compound	case	functional	remark	binding energy of the reactant to the surface (negative if bound) [eV]	E(separated products) − E(separated reactants) [eV]	net energy change from isolated reactants to isolated products at the most favorable site examined [eV]	ΔE_rxn from separated reactants to products still adsorbed on the surface [eV]	energy cost of releasing the product molecule from the surface into the gas phase [eV]
NH2-covered α-cristobalite SiO2(101) (coverage 4.9 nm⁻²)	reaction N-H* + AlMe3 → N-AlMe2* + CH4 (first ligand exchange), 1.63 nm² cell	HSE06-D3(BJ)//r2SCAN+rVV10	not checked against measurements; the surface is metastable, as it has a lower form	-1.57	-1.50	-2.11	-1.72	0.22